Computed values

PBE+D3 predicts that AlB7N8 [P-6m2] (at 2 GPa) has a volume per atom of 9.5 Å³/atom.

PBEsol predicts that RuCoNiSi6 [I4mm] (at a pressure of 1.5 GPa) has a D(E) averaged from about 0.2 eV below to about 0.2 eV above E_F of 0.358 states/eV per atom.

GW (G₀W₀@PBE) gives SnSi7 [I-42m] a theoretical energy gap of 0.92 eV.

PBEsol predicts that HFeS2 [Cmcm] (at 3 GPa) (remark: doubtful) has a D(E) averaged from about 0.2 eV below to about 0.2 eV above E_F of 0.723 states/eV per atom.